DFT results

Within DFT (PBEsol), interstitial N solute at the asymmetric 52.2° Σ75 (3 -4 0)/(2 -11 10) boundary in fcc Cu (90 sites prescreened with a machine-learned potential, this one at rank 12 from the most stable, 1.04 solute atoms per square nanometre) (remark: not checked against measurements) is found to have a segregation energy from its most stable site in bulk Cu (negative if bound) of -0.63 eV.